Calculated properties

[ωB97X-D3(BJ)] gaseous NbF5(NHMe2), name: (dimethylamine)pentafluoroniobium: shortest Nb-F distance (center to ligand) = 1.848 Å, longest Nb-F distance (center to ligand) = 1.874 Å, Nb-N distance = 2.327 Å, smallest F-Nb-F angle = 88 degrees, largest F-Nb-F angle = 163 degrees, smallest F-Nb-N angle = 79 degrees